{"formula": "(101) ordered Sr0.5Ca0.5CO3 surface", "sg": "Pmc21", "xc": "r2SCAN", "surface energy [J/m²]": 0.8}